Computed values

Crystal  Space group  Case  Theory  Remark  Result
Cs2OsCl6  Fm-3m  neutral V_Cl, 36-atom cell  HSE  -  total spin moment per cell 7 Bohr magnetons; largest atomic spin magnetic moment 1.629 Bohr magnetons
BaV2F6  P-31m  neutral v_V, 27-atom cell  r²SCAN  not the ground state  total spin moment per cell 13 Bohr magnetons; largest atomic spin magnetic moment 2.322 Bohr magnetons
TiGeO4  Cmmm  neutral H_i, 24-atom cell  r²SCAN  doubtful  total spin moment per cell 0.969 Bohr magnetons; largest atomic spin magnetic moment 0.324 Bohr magnetons
ordered CaSe0.5Te0.5  P4/mmm  neutral V_Ca (next to 2 Se and 4 Te), 32-atom cell  r²SCAN  doubtful  total spin moment per cell 0.249 Bohr magnetons; largest atomic spin magnetic moment 0.030 Bohr magnetons
K2ScTlI6  R3  Sr substituting for K (site 1 of 2), 1 in 8  r²SCAN  -  total spin moment per cell 1 Bohr magnetons; largest atomic spin magnetic moment 0.271 Bohr magnetons
LiGaI4  I-4  Hg_Ga, 1 in 5  GGA-PBEsol  -  total spin moment per cell 0.929 Bohr magnetons; largest atomic spin magnetic moment 0.101 Bohr magnetons
Ba2WO5  Pnma  P_O (site 3 of 4), 1 in 20  SOGGA  doubtful: the moment doesn't fit the electron count, so bands are partly filled on this k-mesh  total spin moment per cell 0.502 Bohr magnetons; largest atomic spin magnetic moment 0.155 Bohr magnetons
spinel Co3O4  -  neutral O_i, 28-atom cell  r²SCAN  -  total spin moment per cell 2 Bohr magnetons; largest atomic spin magnetic moment 2.461 Bohr magnetons
Ti4AlN3  P63/mmc  Ta_Al, 25% Ta  GGA-PBEsol  doubtful  total spin moment per cell 0.106 Bohr magnetons; largest atomic spin magnetic moment 0.017 Bohr magnetons
wolframite-type MgWO4  P2/c  Re substituting for Mg, 1 in 4  vdW-DF-cx  -  total spin moment per cell 1 Bohr magnetons; largest atomic spin magnetic moment 0.830 Bohr magnetons
HCuOF  P21/c  neutral V_F, 32-atom cell  r2SCAN+D4  -  total spin moment per cell 1 Bohr magnetons; largest atomic spin magnetic moment 0.720 Bohr magnetons
YScO2  R-3m  Bi substituting for Sc, 1 in 7  r2SCAN+rVV10  doubtful  total spin moment per cell 0.214 Bohr magnetons; largest atomic spin magnetic moment 0.009 Bohr magnetons
HfSn2S6  P-3m1  As substituting for S (site 1 of 3), 1 in 24  BEEF-vdW  doubtful: the moment doesn't fit the electron count, so bands are partly filled on this k-mesh  total spin moment per cell 0.778 Bohr magnetons; largest atomic spin magnetic moment 0.204 Bohr magnetons
stannite Cu2HgGeS4  I-42m  Pd substituting for Hg, 1 in 4  r2SCAN+rVV10  doubtful: the moment doesn't fit the electron count, so bands are partly filled on this k-mesh  total spin moment per cell 1.185 Bohr magnetons; largest atomic spin magnetic moment 0.418 Bohr magnetons
HfSn3S3Se5  P3m1  Cl_S (site 3 of 3), 1 in 9  r2SCAN+D3(BJ)  doubtful: the moment doesn't fit the electron count, so bands are partly filled on this k-mesh  total spin moment per cell 0.512 Bohr magnetons; largest atomic spin magnetic moment 0.040 Bohr magnetons
Ba2NbIrO6  Fm-3m  Bi substituting for Ba, 1 in 8  TASK  doubtful  total spin moment per cell 0.995 Bohr magnetons
ordered Rb0.5K0.5C  Pnma  Ba_Rb, 1 in 8  r²SCAN  -  total spin moment per cell 1 Bohr magnetons; largest atomic spin magnetic moment 0.139 Bohr magnetons
In5AlP4Sb2  Pmm2  neutral In_P (site 1 of 3), 24-atom cell  DD-r2SCANH  doubtful  total spin moment per cell 0.000 Bohr magnetons
Cs4HClBr2  P2/m  S substituting for Br (site 2 of 2), 1 in 8  GGA-PBEsol  -  total spin moment per cell 1 Bohr magnetons; largest atomic spin magnetic moment 0.464 Bohr magnetons
La3BiO6  R-3  P_O (site 2 of 2), 1 in 24  BEEF-vdW  -  total spin moment per cell 0.999 Bohr magnetons; largest atomic spin magnetic moment 0.317 Bohr magnetons
Mn4GeS8  R-3m  neutral N_i, 26-atom cell  HISS  -  total spin moment per cell 29 Bohr magnetons; largest atomic spin magnetic moment 4.271 Bohr magnetons
Ba3Hf2ZrO9  P-3m1  Nb_Hf, 1 in 6  BEEF-vdW  -  total spin moment per cell 0.999 Bohr magnetons; largest atomic spin magnetic moment 0.502 Bohr magnetons
Sr3Ga3N5  P-1  neutral V_Ga (site 1 of 3), 44-atom cell  r2SCAN+D3(BJ)  -  total spin moment per cell 3 Bohr magnetons; largest atomic spin magnetic moment 0.686 Bohr magnetons
α-quartz GeO2  P3121  Fe_Ge, 1 in 9  mBEEF  -  total spin moment per cell 4 Bohr magnetons; largest atomic spin magnetic moment 3.220 Bohr magnetons